Calculated properties

* rhombohedral Pd3Co (R-3m, #166), at 10 GPa: DFT (PBEsol) change in volume -4.234 %